Simulation summary

the gas-phase dissociative ionization e⁻ + SiMe3(NMe2) → SiMe3⁺ + NMe2 + 2 e⁻ was studied in CCSD(T)//ωB97X-D3(BJ) (remark: not checked against measurements), where its thermochemical threshold energy at 0 K equals 10.38 eV.
the electron-induced fragmentation of gas-phase CaO into O⁺, a neutral calcium atom and 2 outgoing electrons was studied in B2GP-PLYP-D3(BJ)//ωB97X-D3(BJ) (remark: not checked against measurements), where its thermochemical threshold energy at 0 K equals 17.50 eV.
Within CCSD(T)//ωB97X-D3(BJ), dissociative electron attachment to gas-phase ReO2F2 yielding ReOF2⁻ + O (remark: not checked against measurements; a large triples correction; a ground state's spin is unsure) is found to have a thermochemical threshold energy at 0 K of 3.98 eV.
Within B2GP-PLYP-D3(BJ)//ωB97X-D3(BJ), the gas-phase dissociative ionization e⁻ + SiMe3(vinyl) → SiMe3 + C2H3⁺ + 2 e⁻ (remark: not checked against measurements) is found to have a thermochemical threshold energy at 0 K of 12.83 eV.
the gas-phase EI fragmentation SiCl2Br2 + e⁻ → [SiClBr2]⁺ + Cl + 2e⁻ was studied in B2GP-PLYP-D3(BJ)//ωB97X-D3(BJ) (remark: not checked against measurements), where its thermochemical threshold energy at 0 K equals 12.12 eV.
Within PBE0-D3(BJ)//ωB97X-D3(BJ), the gas-phase EI fragmentation pathway CF3CHF + e⁻ → [CF3]⁺ + CHF + 2e⁻ (parent molecule: 1,2,2,2-tetrafluoroethyl radical) (remark: not checked against measurements) is found to have a thermochemical threshold energy at 0 K of 13.15 eV.
Within PBE0-D3(BJ)//ωB97X-D3(BJ), the gas-phase dissociative ionization e⁻ + SiCpH3 → SiCpH2 + H⁺ + 2 e⁻ (remark: not checked against measurements) is found to have a thermochemical threshold energy at 0 K of 17.31 eV.
Within r²SCAN-D4//ωB97X-D3(BJ), the gas-phase dissociative electron attachment e⁻ + Si(O)H → SiO⁻ + H (remark: not checked against measurements) is found to have a thermochemical threshold energy at 0 K of 0.89 eV.
Within CCSD(T)//ωB97X-D3(BJ), the reaction InCl(NH3)(g) + e⁻ → InCl(g) + NH3⁺(g) + 2e⁻ (remark: not checked against measurements) is found to have a thermochemical threshold energy at 0 K of 10.55 eV.
dissociative electron capture by TeBr(NH2) in the gas phase giving TeBr + NH2⁻ was studied in CCSD(T)//ωB97X-D3(BJ) (remark: not checked against measurements), where its thermochemical threshold energy at 0 K equals 1.57 eV.
the gas-phase dissociative electron attachment e⁻ + AlH2(NCO) → AlH(NCO)⁻ + H was studied in PBE0-D3(BJ)//ωB97X-D3(BJ) (remark: not checked against measurements), where its thermochemical threshold energy at 0 K equals 1.85 eV.
Within PBE0-D3(BJ)//ωB97X-D3(BJ), the gas-phase electron-impact dissociative ionization Mg(SH) + e⁻ → SH⁺ + Mg + 2e⁻ (remark: not checked against measurements) is found to have a thermochemical threshold energy at 0 K of 12.44 eV.
Within CCSD(T)//ωB97X-D3(BJ), Br⁺ fragment ion production via e⁻ + WClBr → WCl + Br⁺ + 2e⁻ in the gas phase (remark: not checked against measurements; a ground state's spin is unsure) is found to have a thermochemical threshold energy at 0 K of 15.54 eV.
Within B2GP-PLYP-D3(BJ)//ωB97X-D3(BJ), the gas-phase dissociative electron attachment e⁻ + EtC≡CEt → CH3CH2CC⁻ + C2H5 (parent molecule: 3-hexyne) (remark: not checked against measurements) is found to have a thermochemical threshold energy at 0 K of 2.51 eV.
Within CCSD(T)//ωB97X-D3(BJ), Ag⁻ production from gas-phase AgI by electron attachment with I atom loss (remark: not checked against measurements; includes a large, rough spin-orbit shift) is found to have a thermochemical threshold energy at 0 K of 1.07 eV.
the gas-phase dissociative electron attachment e⁻ + PbH4 → PbH3 + H⁻ was studied in CCSD(T)//ωB97X-D3(BJ) (remark: not checked against measurements), where its thermochemical threshold energy at 0 K equals 2.12 eV.
the gas-phase dissociative electron attachment e⁻ + ZnCl2(NMe3) → ZnCl2⁻ + NMe3 was studied in PBE0-D3(BJ)//ωB97X-D3(BJ) (remark: not checked against measurements), where its thermochemical threshold energy at 0 K equals -0.09 eV.
the gas-phase dissociative electron attachment e⁻ + YOBr → YBr + O⁻ was studied in PBE0-D3(BJ)//ωB97X-D3(BJ) (remark: not checked against measurements), where its thermochemical threshold energy at 0 K equals 5.39 eV.
the gas-phase EI fragmentation MoF4Cl2 + e⁻ → [MoF4Cl]⁺ + Cl + 2e⁻ was studied in ωB97M-V//ωB97X-D3(BJ) (remark: not checked against measurements), where its thermochemical threshold energy at 0 K equals 11.48 eV.
the gas-phase dissociative electron attachment e⁻ + MoCpF2 → MoCpF⁻ + F was studied in r²SCAN-D4//ωB97X-D3(BJ) (remark: not checked against measurements; a ground state's spin is unsure), where its thermochemical threshold energy at 0 K equals 4.52 eV.
Within PBE0-D3(BJ)//ωB97X-D3(BJ), the gas-phase dissociative ionization e⁻ + HfCp2F → HfCpF + Cp⁺ + 2 e⁻ (remark: not checked against measurements) is found to have a thermochemical threshold energy at 0 K of 12.71 eV.
the gas-phase ion-pair dissociation e⁻ + SiFI3 → SiFI2⁺ + I⁻ + e⁻ was studied in ωB97M-V//ωB97X-D3(BJ) (remark: not checked against measurements), where its thermochemical threshold energy at 0 K equals 7.56 eV.
the gas-phase ion-pair formation e⁻ + Co(C2H4) → Co⁻ + C2H4⁺ + e⁻ was studied in PBE0-D3(BJ)//ωB97X-D3(BJ) (remark: not checked against measurements; a ground state's spin is unsure), where its thermochemical threshold energy at 0 K equals 10.12 eV.
Within ωB97M-V//ωB97X-D3(BJ), the gas-phase dissociative electron attachment e⁻ + CFCl → CCl + F⁻ (remark: not checked against measurements) is found to have a thermochemical threshold energy at 0 K of 1.69 eV.